Calculated properties

compound; symmetry; system; theory; calculated direct gap Eg,dir [eV]; lab value
LaYSn2Sb2O12; P31m; ε_biax = +2.25% in the (0001) plane; r2SCAN0; 4.377; -
PtS; P42/mmc; -; HSE06; 1.712; optical gap = 0.8 eV (298 K)